- ordered Sn<sub>0.75</sub>Ge<sub>0.25</sub>S<sub>2</sub>, 2D form: PW91 electron band mass 0.39 m₀